Computed values

| compound | space group | system | functional | result |
|---|---|---|---|---|
| Hf₂ZrTaS₈ | P2/m | substitutional La impurity at the Hf site (La_Hf) (site 1 of 2), 1 in 4 | HISS | density of states within about 0.4 eV of the Fermi level 0.188 states/eV per atom |
| UIrSn | P6̄2m | neutral vacancy on the U sublattice (V_U), 27-atom cell, from the pure elements | DFT-PBEsol | formation energy 1.30 eV |